First-principles data

## Sb on Si's site with added H near the interface of nitrided SiO2 on the polar faces of 4H-SiC, interface 1 of nitrided SiO$_2$ on Si-face 4H-SiC (0001), 3.1 Å into the 4H-SiC
HISS results
remark: one site in one model; shallow levels aren't counted; its depth differs with its charge
stable charge state q at E$_F$ = E$_V$ (4H-SiC): 2 e
stable defect charge in the n-type limit (E$_F$ = E$_{CBM}$) of 4H-SiC: 0.00 e